{"compound": "CaB2O4", "space_group": "C2/c", "method": "r²SCAN+rVV10", "shear modulus [GPa]": 42, "Young's modulus [GPa]": 108}
{"compound": "Zn2Al", "space_group": "P-3m1", "method": "r²SCAN", "shear modulus [GPa]": 34, "Young's modulus [GPa]": 91}
{"compound": "Ba2EuMg3Ag3", "space_group": "Amm2", "method": "GGA-PBE", "shear modulus [GPa]": 12, "Young's modulus [GPa]": 31}
{"compound": "KTa2NbO8", "space_group": "Cmcm", "method": "r²SCAN+rVV10", "shear modulus [GPa]": 27.2, "Young's modulus [GPa]": 72.6}
{"compound": "delafossite-type CuTaN2", "system": "spin polarization neglected", "method": "r²SCAN", "shear modulus [GPa]": 67, "Young's modulus [GPa]": 183}
{"compound": "Zr2ZnGa2", "space_group": "Fdd2", "method": "r²SCAN", "shear modulus [GPa]": 77, "Young's modulus [GPa]": 190}
{"compound": "Tl2PbF6", "space_group": "Fm-3m", "method": "r²SCAN+rVV10", "shear modulus [GPa]": 6, "Young's modulus [GPa]": 18}
{"compound": "Gd2Ir5Be2Sn", "space_group": "P4/mbm", "method": "r²SCAN", "shear modulus [GPa]": 71, "Young's modulus [GPa]": 190}
{"compound": "CoAs2O6", "space_group": "P-31m", "method": "r²SCAN+U", "shear modulus [GPa]": 86, "Young's modulus [GPa]": 221}
{"compound": "Gd2Al3Si", "space_group": "R-3m", "method": "r²SCAN", "shear modulus [GPa]": 71, "Young's modulus [GPa]": 168}
{"compound": "K2Zr(PO4)2", "space_group": "P-3", "method": "r²SCAN+rVV10", "shear modulus [GPa]": 24, "Young's modulus [GPa]": 62}
{"compound": "rock-salt TiN", "space_group": "Fm-3m", "method": "r²SCAN", "shear modulus [GPa]": 202.3, "Young's modulus [GPa]": 495, "experiment": "shear modulus = 192 GPa (cubic), Young's modulus = 440 GPa"}
{"compound": "EuCuAs", "space_group": "I41md", "method": "r²SCAN", "shear modulus [GPa]": 47, "Young's modulus [GPa]": 115}
{"compound": "Ba2PdPt2B2", "space_group": "Cmcm", "method": "r²SCAN", "shear modulus [GPa]": 42, "Young's modulus [GPa]": 112}
{"compound": "CrO(OH)", "space_group": "Pmn21", "method": "GGA-PBE", "shear modulus [GPa]": 101, "Young's modulus [GPa]": 252}
{"compound": "TiAsTe", "space_group": "Immm", "method": "r²SCAN", "shear modulus [GPa]": 70}